Task: estimate the MACE-MPA-0 (machine-learned potential) result for the Re_{Mn} defect (next to 12 Ni) in tetragonal Mn₂FeCo₂Ni₇ in P4mm (1 in every 8 substituted).
Answer: substitution energy 0.65 eV

Task: estimate the DFT-PBEsol result for the Pb_{Al} defect (next to 4 As) in orthorhombic GaAl₃PAs₃ in Amm2 (1 in every 18 substituted) (remark: doubtful: it relaxed to a cell whose proportions differ from the given one's by over 8%).
Answer: substitution energy 2.17 eV

Task: estimate the DFT-r2SCAN result for Hg substituting for Au in Au2Cu13 in P-1 (1 in 4).
Answer: substitution energy 0.68 eV

Task: estimate the PET-OMAD-S (machine-learned potential) result for the Br_{Se} defect (site 6 of 9) in triclinic Ti₂Sn₃SSe₉ in P1 (1 in every 18 substituted) (remark: doubtful: it includes the strain energy of another functional's geometry).
Answer: substitution energy -0.98 eV